HSE run on cubic GeHfO₃ (Pm-3m), 9 GPa finished: computed smallest direct gap = 2.867 eV
HSE06+D3(BJ) run on triclinic C₂₄H₁₅NF₆O₈S₈ (P-1) finished: computed smallest direct gap = 0.787 eV